Calculated properties

crystal; symmetry; case; method; remark; result
rhombohedral AlInS3; R3m, No. 160; -; vdW-DF2; -; calculated lowest direct band-gap energy E_dir 1.340 eV
Sn3GeO8; P-4m2; -; PBEsol; -; E_f -1.63 eV/atom
hexagonal Zn2Al4Ca3; P-62m, No. 189; on the lattice of Ca3Al4Sn2; PBEsol; -; electrical resistivity at 300 K 27.8 uOhm cm
NaLiTeO4; I-4; -; HSE06; -; calculated bandgap 4.82 eV
half-Heusler PtTiGe; F-43m, No. 216; -1% uniaxial strain along [001]; WC; without LO-TO splitting; top zone-centre optical mode 252 cm^-1
rhombohedral GaNi2La; R-3m, No. 166; -; HSE06; -; "DOS within ~0.2 eV of EF 0.567 states/eV per atom; Fermi-surface average of vF 5.034 10⁵ m/s"
Mg4CuGa; I422; -; HSE12; -; DOS within ~0.2 eV of EF 0.339 states/eV per atom
LiYCl4; C2/m; -; PET-OMat-S+D3(BJ) (machine-learned potential); without LO-TO splitting; top zone-centre optical mode 309 cm^-1
rhombohedral ordered In0.2Al0.8N; R3m, No. 160; -; PET-OMat-S (machine-learned potential); -; E_f -1.07 eV/atom
rhombohedral ordered Ti0.2Hf0.8; R-3m, No. 166; on the lattice of TiTa4; TASK; -; DOS within ~0.2 eV of EF 1.365 states/eV per atom
AlPbO3; P-31m; -; SCAN; doubtful: it includes the strain energy of another functional's geometry; E_f -2.09 eV/atom
orthorhombic InCu2; Cmcm, No. 63; +1.5% biaxial strain in the (001) plane; CHGNet 0.3.0 (machine-learned potential); -; lowest optical phonon frequency at Γ (imaginary shown as negative) 39.45 cm^-1
orthorhombic VNbO5; Ama2, No. 40; +3.6% biaxial strain in the (001) plane, other dimensions held; PBEsol; -; static εr 15.7
orthorhombic PdNi3V2; Pmm2, No. 25; -; LDA; -; DOS within ~0.4 eV of EF 0.874 states/eV per atom
trigonal GaB2P3; P3m1, No. 156; -; PBEsol; without LO-TO splitting; top zone-centre optical mode 752 cm^-1
orthorhombic Be2AsN3; Cmc2_1, No. 36; -; PBEsol; -; average volume per atom 8.6 Å³ per atom